Computed values

Task: estimate the r²SCAN+rVV10 result for CuGeAsTe in R3m.
Answer: ρ_calc 5.81 g cm⁻³, energy relative to competing phases 50 meV per atom, cohesive energy E_c 3.48 eV/atom and density of states at the Fermi energy 0.25 per eV per atom

Task: estimate the DFT-r2SCAN result for Ca5Re2N6 in C2/c.
Answer: ρ_calc 5.37 g cm⁻³, energy relative to competing phases 118 meV per atom and cohesive energy E_c 5.06 eV/atom

Q: What does DFT-r2SCAN give for MnGaAl3 in Imma?
A: The ρ_calc is 4.33 g cm⁻³, the energy relative to competing phases is 99 meV per atom, the cohesive energy E_c is 3.45 eV/atom and the density of states at the Fermi energy is 0.30 per eV per atom.

Task: estimate the r²SCAN+U result for Ba3Ti4O9 in C2.
Answer: ρ_calc 5.73 g cm⁻³ and energy relative to competing phases 57 meV per atom

Task: estimate the DFT-r2SCAN result for Ti3GaN in Cmcm.
Answer: ρ_calc 5.58 g cm⁻³, energy relative to competing phases -64 meV per atom, cohesive energy E_c 5.51 eV/atom and density of states at the Fermi energy 0.56 per eV per atom

Q: What does DFT-r2SCAN give for Ti2Ta3B6 in Amm2?
A: The ρ_calc is 10.24 g cm⁻³, the energy relative to competing phases is 7 meV per atom, the cohesive energy E_c is 7.36 eV/atom and the density of states at the Fermi energy is 0.19 per eV per atom.

Task: estimate the DFT-r2SCAN result for CaNi3Zn2 in P6/mmm.
Answer: ρ_calc 6.60 g cm⁻³, energy relative to competing phases -12 meV per atom, cohesive energy E_c 3.42 eV/atom and density of states at the Fermi energy 0.53 per eV per atom

Task: estimate the DFT-r2SCAN result for Nd6SbO12 in R-3.
Answer: ρ_calc 6.74 g cm⁻³, energy relative to competing phases 35 meV per atom and density of states at the Fermi energy 0.42 per eV per atom

Q: What does DFT-r2SCAN give for Zr5H8 in I4/m?
A: The ρ_calc is 5.66 g cm⁻³, the energy relative to competing phases is 4 meV per atom, the cohesive energy E_c is 4.21 eV/atom and the density of states at the Fermi energy is 0.24 per eV per atom.

Q: What does DFT-r2SCAN give for iridium monosilicide in Pm-3m?
A: The ρ_calc is 13.78 g cm⁻³, the energy relative to competing phases is 502 meV per atom, the cohesive energy E_c is 6.12 eV/atom and the density of states at the Fermi energy is 0.47 per eV per atom.
In the lab, IrSi (MnP type, Pnma) shows a density of 13.067 g/cm³ (X-ray density).

Task: estimate the r²SCAN+rVV10 result for chalcopyrite cadmium silicon diarsenide.
Answer: ρ_calc 5.09 g cm⁻³, energy relative to competing phases -49 meV per atom and cohesive energy E_c 3.26 eV/atom
Experiment gives it a density of 5.12 g/cm³ (chalcopyrite, X-ray density, X-ray diffraction).

Task: estimate the DFT-r2SCAN result for Fe5Ga2Si in Pmmn.
Answer: ρ_calc 7.65 g cm⁻³, energy relative to competing phases 112 meV per atom, cohesive energy E_c 4.26 eV/atom and density of states at the Fermi energy 0.43 per eV per atom

Q: What does DFT-HSE06 give for Bi4MnFe3O12 in P1?
A: The ρ_calc is 7.66 g cm⁻³ and the energy relative to competing phases is 27 meV per atom.

Task: estimate the DFT-r2SCAN result for LiMn(CO3)2 in P-1.
Answer: ρ_calc 3.26 g cm⁻³, energy relative to competing phases -14 meV per atom and cohesive energy E_c 5.48 eV/atom

Task: estimate the r²SCAN+rVV10 result for zincblende magnesium telluride.
Answer: ρ_calc 3.78 g cm⁻³ and cohesive energy E_c 3.19 eV/atom
In the lab, MgTe (phase not stated) shows a cohesive energy of 132 kcal/mol (four-coordinate structure). In the lab, MgTe (wurtzite, P63mc) shows a density of 3.85 g/cm³.

Task: estimate the DFT-r2SCAN result for Ac3CoO6 in Cmc2_1.
Answer: ρ_calc 7.98 g cm⁻³, energy relative to competing phases 25 meV per atom and cohesive energy E_c 6.28 eV/atom

Task: estimate the r²SCAN+rVV10 result for RbGe3As3 in Pnma.
Answer: ρ_calc 4.80 g cm⁻³, energy relative to competing phases -10 meV per atom and cohesive energy E_c 3.43 eV/atom

Q: What does DFT-r2SCAN give for beta-elemental tin?
A: The ρ_calc is 7.15 g cm⁻³, the energy relative to competing phases is 126 meV per atom, the cohesive energy E_c is 3.13 eV/atom and the density of states at the Fermi energy is 0.44 per eV per atom.
Experiment gives Sn (I41/amd) a density of 7290 kg/m³ (β (white), 293 K) and a cohesive energy of 3.13 eV per atom (white tin, heat of sublimation).

Q: What does DFT-r2SCAN give for V3Ga2N in P4_132?
A: The ρ_calc is 7.22 g cm⁻³, the energy relative to competing phases is 5 meV per atom, the cohesive energy E_c is 4.77 eV/atom and the density of states at the Fermi energy is 0.45 per eV per atom.
As measured, it has a density of 7.01 g/cm³ (cubic, calculated from lattice parameter).

Q: What does DFT-r2SCAN give for CaIr2Si2 in I4/mmm (ISPIN = 1)?
A: The ρ_calc is 9.58 g cm⁻³, the cohesive energy E_c is 6.16 eV/atom and the density of states at the Fermi energy is 0.255 per eV per atom.

Task: estimate the r²SCAN+U result for NaMo2(P2O7)2 in P1.
Answer: ρ_calc 3.39 g cm⁻³ and energy relative to competing phases -5 meV per atom

Task: estimate the revTPSS result for MnPd in P4/mmm.
Answer: ρ_calc 9.44 g cm⁻³ and density of states at the Fermi energy 0.12 per eV per atom

Q: What does r²SCAN+rVV10 give for KSrCl3 in R-3?
A: The ρ_calc is 2.35 g cm⁻³, the energy relative to competing phases is 56 meV per atom and the cohesive energy E_c is 3.99 eV/atom.

Task: estimate the DFT-r2SCAN result for Li8Ti4O11 in P1.
Answer: ρ_calc 3.31 g cm⁻³, energy relative to competing phases 36 meV per atom and cohesive energy E_c 5.45 eV/atom

Task: estimate the DFT-r2SCAN result for beta-potassium bismuth disulfide.
Answer: ρ_calc 4.75 g cm⁻³, energy relative to competing phases -68 meV per atom and cohesive energy E_c 3.19 eV/atom

Q: What does DFT-r2SCAN give for Li2CaAl2Si2 in R-3m?
A: The ρ_calc is 2.16 g cm⁻³, the energy relative to competing phases is 8 meV per atom, the cohesive energy E_c is 3.46 eV/atom and the density of states at the Fermi energy is 0.15 per eV per atom.

Q: What does DFT-r2SCAN give for SrRuSi in P4/nmm?
A: The ρ_calc is 4.71 g cm⁻³, the energy relative to competing phases is -17 meV per atom, the cohesive energy E_c is 4.90 eV/atom and the density of states at the Fermi energy is 0.28 per eV per atom.

Q: What does r²SCAN+rVV10 give for orthorhombic beryllium silicon nitride?
A: The ρ_calc is 3.25 g cm⁻³, the energy relative to competing phases is -150 meV per atom and the cohesive energy E_c is 6.03 eV/atom.
As measured, it has a density of 3.24 g/cm³ (298 K, X-ray).

Q: What does r²SCAN+rVV10 give for Sr2NiGa in R3m?
A: The ρ_calc is 4.02 g cm⁻³, the energy relative to competing phases is 28 meV per atom, the cohesive energy E_c is 3.23 eV/atom and the density of states at the Fermi energy is 0.88 per eV per atom.

Task: estimate the DFT-r2SCAN result for molybdic anhydride in R3m.
Answer: ρ_calc 4.20 g cm⁻³, energy relative to competing phases 19 meV per atom and cohesive energy E_c 5.59 eV/atom
Experiment gives MoO3 (orthorhombic, Pnma) a density of 4.69 g/cm³ and a cohesive energy of 2136 kJ/mol (atomization energy at 0 K).

Task: estimate the r²SCAN+rVV10 result for Cd2ZnTe2Se in P3m1.
Answer: ρ_calc 5.71 g cm⁻³, energy relative to competing phases 37 meV per atom and cohesive energy E_c 2.59 eV/atom

Q: What does DFT-r2SCAN give for yttrium iridate in Fd-3m?
A: The ρ_calc is 8.53 g cm⁻³, the energy relative to competing phases is -26 meV per atom, the cohesive energy E_c is 6.16 eV/atom and the density of states at the Fermi energy is 0.25 per eV per atom.